DFT results

When V$_3$Mo$_3$Sb$_2$ [R32, rhombohedral] is calculated with rVV10, the heat of formation is -0.02 eV atom⁻¹.
When YTiIr$_2$ [P4/mmm, tetragonal] is calculated with DFT (LDA), the heat of formation is -0.85 eV atom⁻¹.